compound & space group & case & observed & theory & result \\
\hline
IrAgCuAl & F-43m & on the lattice of IrPdCuAl & - & HSE06 & minimum optical phonon frequency ω_min at the Γ point (imaginary modes negative) 151.7 1/cm \\
LaInSe2 & R3m & on the lattice of YInSe2 & - & HSE06 & minimum optical phonon frequency ω_min at the Γ point (imaginary modes negative) 51.62 1/cm \\
K2SbO3F & I4mm & - & - & SevenNet-0 (machine-learned potential) & minimum optical phonon frequency ω_min at the Γ point (imaginary modes negative) 125.4 1/cm \\
TaRuCo & P63/mmc & -1.5% uniaxial strain along [0001] & - & MACE-MPA-0 (machine-learned potential) & minimum optical phonon frequency ω_min at the Γ point (imaginary modes negative) 89.13 1/cm \\
MnRh2Al3 & P4/mmm & +1.5% biaxial strain in the (001) plane & - & SevenNet-0 (machine-learned potential) & minimum optical phonon frequency ω_min at the Γ point (imaginary modes negative) 102.4 1/cm \\
trichromium silicide & Fm-3m & +1.6% uniaxial strain along [001] & - & PBEsol & minimum optical phonon frequency ω_min at the Γ point (imaginary modes negative) 180.5 1/cm \\
RhCu2Al & I4/mmm & - & - & HSE06 & minimum optical phonon frequency ω_min at the Γ point (imaginary modes negative) 146.5 1/cm \\
palmierite-type strontium orthovanadate & - & -1.2% biaxial strain in the (0001) plane & - & r²SCAN & minimum optical phonon frequency ω_min at the Γ point (imaginary modes negative) -58.54 1/cm; mean high-frequency relative permittivity 3.625; orientationally averaged refractive index in the long-wavelength limit 1.904; birefringence Δn (n_e − n_o) 0.011 \\
TlCl2Br & Cm & - & - & SevenNet-l3i5+D3(BJ) (machine-learned potential) & minimum optical phonon frequency ω_min at the Γ point (imaginary modes negative) 25.47 1/cm \\
ScCd2 & P6/mmm & on the lattice of ScZn2 & - & PBEsol & minimum optical phonon frequency ω_min at the Γ point (imaginary modes negative) -27.27 1/cm \\
CrAs2 & P63/mmc & - & - & r²SCAN & minimum optical phonon frequency ω_min at the Γ point (imaginary modes negative) 70.39 1/cm \\
LiY2Ag & P4/mmm & - & - & r²SCAN & minimum optical phonon frequency ω_min at the Γ point (imaginary modes negative) 84.81 1/cm \\
Ta2NbIr & Fm-3m & - & - & HSE06 & minimum optical phonon frequency ω_min at the Γ point (imaginary modes negative) 147.3 1/cm \\
SrGe2Te3 & P-3m1 & - & - & rev-vdW-DF2 & minimum optical phonon frequency ω_min at the Γ point (imaginary modes negative) -57.75 1/cm \\
In3Se2SF3 & R32 & - & - & PBEsol & minimum optical phonon frequency ω_min at the Γ point (imaginary modes negative) -125.5 1/cm \\
magnesium orthotitanate & P-3m1 & +3% shear strain between [1-100] and [0001] & unstrained Mg2TiO4 (cubic, Fd-3m): refractive index 1.959 (at 589 nm) & r²SCAN & minimum optical phonon frequency ω_min at the Γ point (imaginary modes negative) 94.69 1/cm; mean high-frequency relative permittivity 3.285; orientationally averaged refractive index in the long-wavelength limit 1.812 \\